Computed values

crystal, space group, case, theory, substitution energy [eV]
Pd₃AuBi₆Sb₂, "R3̄, No. 148", "substitutional Ag impurity at the Au site, site fraction 1/4", r2SCAN meta-GGA, 0.61